* monoclinic K2Sb4S7 (space group C2/c, monoclinic): r2SCAN formation energy per atom -0.7 eV per atom
* orthorhombic SrAg2GeS4 (space group I222, orthorhombic): r²SCAN+rVV10 magnetic moment per atom 0.0 Bohr magnetons per atom